Simulation summary

Compound	Space group	Case	Theory	Remark	Result
YScAs (100)	#129	12.2 Å thick film	DFT (PBEsol)	-	D(E) averaged from about 0.2 eV below to about 0.2 eV above EF 1.019 states/eV per atom
Sc₃RhAl₃Si₂ (10-10)	#189	17.1 Å thick film	vdW-DF-cx	-	D(E) averaged from about 0.2 eV below to about 0.2 eV above EF 0.379 states/eV per atom
Sr6GeN2	C2/m	-	rev-vdW-DF2	-	D(E) averaged from about 0.2 eV below to about 0.2 eV above EF 0.560 states/eV per atom
Ta₃V₃Rh₂	#155	-	DFT (r2SCAN)	-	D(E) averaged from about 0.2 eV below to about 0.2 eV above EF 0.652 states/eV per atom
Mo	-	(001) film, about 8 Å thick, with Fe for the outermost Mo	DFT (PBEsol)	doubtful	D(E) averaged from about 0.2 eV below to about 0.2 eV above EF 0.962 states/eV per atom; spin polarization near the Fermi level -7.56 %
Pt₄Si (100)	#129	5.9 Å thick film	HSEsol	doubtful	D(E) averaged from about 0.2 eV below to about 0.2 eV above EF 0.574 states/eV per atom
YRh₂Zn₂ (100)	#127	10.8 Å thick film	r2SCAN+D3(BJ)-ATM	-	D(E) averaged from about 0.2 eV below to about 0.2 eV above EF 0.450 states/eV per atom
LaPt₂ZnSi (100)	#129	4.2 Å thick film	DFT (PBEsol)	-	D(E) averaged from about 0.2 eV below to about 0.2 eV above EF 0.591 states/eV per atom
InSn5	Cmmm	(010) surface, 7.2 Å film	DFT (PBEsol)	doubtful	D(E) averaged from about 0.2 eV below to about 0.2 eV above EF 0.616 states/eV per atom
Au₃Sb₂ (11-20)	#166	7.9 Å thick film	DFT (PBEsol)	-	D(E) averaged from about 0.2 eV below to about 0.2 eV above EF 0.541 states/eV per atom
RuCo₂PtAl₄	-	(11-20)-oriented slab, slab thickness ca. 8 Å, Miller indices {110} referred to the underlying cubic lattice	DFT (PBEsol)	doubtful	D(E) averaged from about 0.2 eV below to about 0.2 eV above EF 0.587 states/eV per atom
PdNiCu₄ (101)	#123	10.2 Å thick film	WC	-	D(E) averaged from about 0.2 eV below to about 0.2 eV above EF 0.600 states/eV per atom
LaRhGa (11-20)	#194	4.4 Å thick film	hybrid DFT (HSE06)	doubtful	D(E) averaged from about 0.2 eV below to about 0.2 eV above EF 0.506 states/eV per atom
CoPd₂ (001)	#71	12.1 Å thick film	DFT (r2SCAN)	-	D(E) averaged from about 0.2 eV below to about 0.2 eV above EF 0.621 states/eV per atom; spin polarization near the Fermi level -59.20 %; maximum spin magnetic moment on a single atom 2.285 μB
Pt₃Ni₂Au (110)	#123	5.8 Å thick film	DFT (LDA)	-	D(E) averaged from about 0.2 eV below to about 0.2 eV above EF 1.726 states/eV per atom; spin polarization near the Fermi level -38.57 %; maximum spin magnetic moment on a single atom 0.793 μB
RuIr₂Co₂	-	(0001)-oriented slab, roughly 10 angstroms thick, using the ordered phase's crystallographic axes, outermost iridium atoms replaced by copper	optB86b-vdW	-	D(E) averaged from about 0.2 eV below to about 0.2 eV above EF 1.094 states/eV per atom; spin polarization near the Fermi level -36.70 %; maximum spin magnetic moment on a single atom 1.072 μB
La3Au2Ag3	P-62m	(10-10) surface, 19.3 Å film	r2SCAN+SOC	doubtful	D(E) averaged from about 0.2 eV below to about 0.2 eV above EF 0.733 states/eV per atom
RhCo (001)	#141	12.9 Å thick film	BLYP	-	D(E) averaged from about 0.2 eV below to about 0.2 eV above EF 1.725 states/eV per atom; spin polarization near the Fermi level -17.34 %; maximum spin magnetic moment on a single atom 1.742 μB
Sr3Mg2Au3Sn	Amm2	(010) surface, 13.5 Å film	DFT (r2SCAN)	-	D(E) averaged from about 0.2 eV below to about 0.2 eV above EF 0.590 states/eV per atom
aluminum diboride (AlB₂)	#191	(10-11) surface plane, 18.3 Å thick film	HISS	-	D(E) averaged from about 0.2 eV below to about 0.2 eV above EF 0.072 states/eV per atom
Y2ZnSn	P21/m	(010) surface, 8.4 Å film	DFT (r2SCAN)	-	D(E) averaged from about 0.2 eV below to about 0.2 eV above EF 0.859 states/eV per atom
Au₃Ag₂In (100)	#59	7.2 Å thick film	DFT (PBEsol)	doubtful	D(E) averaged from about 0.2 eV below to about 0.2 eV above EF 0.338 states/eV per atom
TiVO₄ (010)	#26	8.7 Å thick film	BEEF-vdW	-	D(E) averaged from about 0.2 eV below to about 0.2 eV above EF 0.143 states/eV per atom; spin polarization near the Fermi level 99.98 %; maximum spin magnetic moment on a single atom 0.969 μB
L12 ScRh₃ (311)	-	4.7 Å thick film	DFT (r2SCAN)	-	D(E) averaged from about 0.2 eV below to about 0.2 eV above EF 1.561 states/eV per atom